Computed values

According to DFT-r2SCAN, Si on Al's site next to a vacancy of N in wurtzite AlN (P63mc) (charge +1, Cs symmetry, atom: the defect's Si, with 3 N as neighbours) has a single-atom spring constant k_max along the stiffest direction with all other atoms clamped of 22.5 eV/Å², an on-site IFC (intermediate axis, other atoms fixed) of 22.2 eV/Å² and an on-site IFC (softest axis, other atoms fixed) of 16.5 eV/Å².
At the harmonic transition-state theory on RPBE//rev-vdW-DF2 level, N2H4 decomposition (N2H4* → 2 NH2*) on Ir(111) predosed with 1.9 EtCp per nm² (surface cell area 1.61 nm²) (remark: any barrier to entering the layer is left out) shows a log10 of the probability of reaction per impinging gas molecule at 300 °C, provided the layer does not block it of -4.3.